Computed values

Within HISS, interstitial H near the interface of SiO2 on Si(001) under 1.5% biaxial tension (8.2 Å deep in the Si from interface 1, bonds to 2 Si at charge +1 vs. 1 Si at charge -1) (remark: one site in one model; a metastable level in HSE06; the same calculation in HSE06 missed its lab check) is found to have a thermodynamic transition level ε(+1/0) relative to the Si valence band maximum of 0.97 eV and a thermodynamic transition level ε(0/-1) relative to the Si valence band maximum of 0.96 eV.
a Si dangling bond (backed by three Si) near the interface of HfO2/nitrided SiO2 on Si(001) (in the silicon layer, 0.5 Å away from interface 4 with SiO₂, bottom (001) face) was studied in HISS (remark: one site in one model; the same calculation in HSE06 failed its lab check), where its thermodynamic transition level ε(+1/0) relative to the Si valence band maximum equals 0.09 eV and its thermodynamic transition level ε(0/-1) relative to the Si valence band maximum equals 1.25 eV.
Within TASK, V_N defect in the interface region of Si₄O₅N₂ on Si(001) (a-Si₄O₅N₂ side, 1.7 Å from interface 1, site with 3 Si nearest neighbors) (remark: one site in one model; one charge is only metastable; a lower state of another sort isn't counted; not converged with the cell's size; the same calculation in HSE06 missed its lab check) is found to have a thermodynamic transition level ε(0/-1) relative to the Si valence band maximum of -0.12 eV.